formula & symmetry & method & remark & mh* (harmonic average over directions) [m_e] \\
\hline
LaLuAl2O6 & P4/mmm & PBEsol & doubtful & 0.844 \\